Computed values

r2SCAN meta-GGA run on Li6MgH8 (Fm-3m, cubic) finished: ΔH_f = -0.41 eV per atom
r2SCAN meta-GGA run on Zr2BN (Cmcm) finished: ΔH_f = -1.37 eV per atom
HSE06 hybrid DFT run on TlH2I (Pmmn) finished: computed E_gap = 3.56 eV
r2SCAN meta-GGA run on CeAuSn (P6_3mc, hexagonal) finished: conduction-band effective mass parallel to the ab plane = 0.73 mₑ, effective mass of electrons along the crystallographic c axis = 1.5 mₑ